Within DFT-r2SCAN, CaTi2O2(PO4)2 (Fdd2, #43) (remark: signs depend on the cell's orientation) is found to have an e15 of -0.82 C m⁻², an e24 of -0.01 C m⁻², an e31 of -0.89 C m⁻², an e32 of 0.02 C m⁻² and an e33 of -0.72 C m⁻².
CuAl5Te8 (C2, #5) was studied in r2SCAN+rVV10 and r2SCAN (remark: signs depend on the cell's orientation), where its e14 equals 0.02 C m⁻², its e16 equals -0.04 C m⁻², its e21 equals -0.08 C m⁻², its e22 equals 0.02 C m⁻², its e23 equals 0.07 C m⁻² and its e25 equals 0.01 C m⁻².